Calculated properties

Within r2SCAN, against HSE06's band edges, silicon substituting for phosphorus in ordered In0.25Al0.75P [#26] is found to have an ionisation energy of the defect's deepest level with respect to the closer band edge of 0.70 eV and a dopant acceptor ionization energy E_A − E_V of 0.70 eV. Calcium substituting for lanthanum in weberite-type La3TaO7 was studied in r2SCAN, against HSE06's band edges, where its ionisation energy of the defect's deepest level with respect to the closer band edge equals 0.96 eV, its acceptor energy level E_A measured from the top of the valence band equals 0.96 eV, its classical capture barrier equals 0.88 eV and its photon energy at the acceptor emission maximum equals 2.41 eV. Within r2SCAN+rVV10, against HSE06's band edges, interstitial H in B2SeS [Cm] is found to have an ionisation energy of the defect's deepest level with respect to the closer band edge of 1.29 eV, a donor depth below E_c of 1.29 eV, an acceptor energy level E_A measured from the top of the valence band of 1.72 eV and a formation energy of H_i⁺ at the VBM of 1.13 eV. Copper in an interstitial position in Be3WN4 [#31] was studied in r2SCAN, against HSE06's band edges, where its ionisation energy of the defect's deepest level with respect to the closer band edge equals 1.04 eV.